A neutral Cu-site vacancy (V_Cu) in Cu4Hf3Sn4 in I-42m, tetragonal (33 atoms per supercell, pure elements as reference) was studied in r2SCAN+D3(BJ)-ATM+SOC (remark: doubtful: it includes the strain energy of another functional's geometry), where its formation energy equals 1.37 eV.